Computed values

ωB97M(2) with measured sublimation enthalpies gives the reaction Ru(Me-amd)2(CO)2(g) + 4 NH3(g) → Ru(s) + 8 HCN(g) + 2 CO(g) + 11 H2(g) (Me-amd: N,N'-dimethylacetamidinate) (remark: the same calculation in ωB97M-V missed its lab check) a reaction enthalpy at 298 K of 14.01 eV.
ωB97M-V with measured sublimation enthalpies gives the reaction Mo(acac)3(g) + 9 H2O2(g) → Mo(s) + 9 CO2(g) + 6 CO(g) + 39/2 H2(g) (acac: acetylacetonate) (remark: this method missed its lab check) a reaction enthalpy at 298 K of -17.46 eV.